DFT results

Task: estimate the r2SCAN+SOC result for Ti₈Ge₄AlSnPb₂ (C2/m) (remark: doubtful: it includes the strain energy of another functional's geometry).
Answer: mixing enthalpy with respect to P2/m Ti₄Ge₂SnPb and P2/m Ti₄Ge₂AlPb 1.095 meV per atom